Computed values

hybrid DFT (HSE06) run on baddeleyite-type hafnium(IV) oxide, W–Y defect pair (W_Hf–Y_Hf), charge 0, spin 1/2, about C1 symmetry, nucleus: W with 7 O at 1.92 to 2.22 Å, part of the defect and with the most spin finished: net spin on the atom (in its Voronoi cell) = 0.757 electrons, net s spin on the atom (in its PAW sphere) = 0.041 electrons, net p spin on the atom (in its PAW sphere) = 0.003 electrons, net d spin on the atom (in its PAW sphere) = 0.736 electrons, net f spin on the atom (in its PAW sphere) = 0.001 electrons
r²SCAN on HSE06 geometries run on 3C-SiC [F-43m], B on C's site next to B on Si's site, 3C polytype, charge -1, spin 1/2, about C3v symmetry, nucleus: Si with 4 C at 1.88 to 1.89 Å, 4.79 Å from the atom with the most spin, mean of 3 alike finished: net spin on the atom (in its Voronoi cell) = 0.003 electrons